Computed values

ωB97M(2)//PBE0-D3(BJ) run on gas-phase reaction PMe2(NHMe) → PMe2 + NHMe (remark: not checked against measurements) finished: bond dissociation enthalpy at 298 K = 322.7 kJ/mol
ωB97M-V//PBE0-D3(BJ) run on gas-phase reaction BiMe2(iBu) → BiMe2 + iBu (remark: not checked against measurements) finished: bond dissociation enthalpy at 298 K = 203.5 kJ/mol, Gibbs energy of reaction at 298 K and 1 bar = 147 kJ/mol, Gibbs energy of reaction at 500 K and 1 bar = 107 kJ/mol, Gibbs energy of reaction at 700 K and 1 bar = 68 kJ/mol